Within hybrid DFT (HSE06), ScAgSSe in R3m is found to have a computed band gap E_g of 2.0 eV.